Computed values

Calculations on Ti2Nb2CoRu3 (Fmmm) with DFT (PBE) yield a total magnetic moment per atom of 0.24 μ_B/atom.
With DFT (PBEsol), we obtain for the (100) Cu2SrO3 surface (Pmmn, #59) (6.0 Å thick) a calculated band gap of 0.00 eV.
With HSE06@PBE, we obtain for a 2D sheet of ZnCdBr4 (C2/m, #12) (1L) a calculated minimum direct band gap of 4.483 eV.
Calculations on a sheet of GaS (R3m) (1 layer) with PBE+D3(BJ) yield a mean nearest-neighbour (NN) spacing of 2.357 Å, a vertical distance between the top and bottom atoms of 4.671 Å and a lattice parameter a of 3.606 Å.